At the DFT-LDA level, half-Heusler IrNbGe shows an electron band mass of 0.21 m₀.

At the HSE level, the iron platinum phosphide FePtP (P4/nmm, #129) (remark: without LO-TO splitting) shows an ω_max(Γ) of 497 cm^-1.

At the r²SCAN level, GaAgGeO₄ (I4̄, #82) (remark: without LO-TO splitting) shows an ω_max(Γ) of 847 cm^-1.

According to r²SCAN, the silver thallium aluminum selenide AgTl₄AlSe₈ (P4̄2m, #111) has an atomic volume of 30 Å³ per atom.